Simulation summary

compound & space group & system & functional & remark & result \\
\hline
Cs₃SO₄H & P4̄3m, no. 215 & uniaxial [111] strain of -1% & PET-OMat-S (machine-learned potential) & - & volume 24.6 Å³/atom \\
ordered W₀.₅Mo₀.₅O₃ & P4/mmm, no. 123 & - & PBEsol & without LO-TO splitting & top optical phonon 937 cm-1 \\